{"formula": "Hf2N2O", "sg": "C2/m, No. 12", "case": "-1% biaxial strain parallel to (001)", "xc": "r2SCAN", "electron effective mass m* [m₀]": 1.44}
{"formula": "IrIn2BiO8", "sg": "Cmmm, No. 65", "case": "-0.8% biaxial strain parallel to (001)", "xc": "PBEsol", "cell volume per atom [Å^3/atom]": 12.6}
{"formula": "Pb2SnS3", "sg": "Pmmn, No. 59", "xc": "HSE06", "computed E_gap [eV]": 1.19}
{"formula": "Fe4S5", "sg": "Cmcm, No. 63", "xc": "HSE06", "remark": "doubtful: it includes the strain energy of another functional's geometry", "formation energy per atom [eV/atom]": -0.10}